At the r2SCAN meta-GGA level, a (110)-oriented Cu4PdMg5 surface (P4/mmm) (8.8-Å-thick slab) shows a work function of 3.86 eV.
According to DFT (PBEsol), a neutral cadmium-on-zinc antisite defect (Cd_{Zn}) in ZnCdBeTe3 (P3m1) (calculated in a cell of 24 atoms) has a calculated widest gap near the Fermi level of 1.268 eV and a calculated gap between filled and empty levels of 1.268 eV.
According to DFT (PBEsol), a (10-10)-oriented Ag3Pd2Mg4 surface (P-3m1) (3.9-Å-thick slab) has a surface energy of 1.20 J/m².
At the DFT (PBEsol) level, a (100)-oriented ZnBeGe2As4 surface (I-4) (13.8-Å-thick slab) shows a surface energy of 0.99 J/m².
According to HSE06 hybrid DFT, a (110)-oriented AlRuCrHf surface (F-43m) (15.4-Å-thick slab) has a work function of 4.18 eV.
At the HSE06 hybrid DFT level, In2BiO2 (Fmmm) shows a calculated band gap of 0.00 eV.
According to HSE06 hybrid DFT, a (001)-oriented Au2VNb2 surface (I4/mmm) (7.6-Å-thick slab) has a work function of 4.79 eV.
At the PBEsol+DMFT level, Rh2MnSi (I4/mmm) shows a largest lasting moment of a d shell in the paramagnet of 3.766 μB and a largest instantaneous moment of a d shell of 3.892 μB.